At the r2SCAN+U level, PuTaO6 (C2/m) shows a nearest neighbours (Ta–O) of 1.97 Å and a nearest neighbours (Pu–O) of 1.99 Å.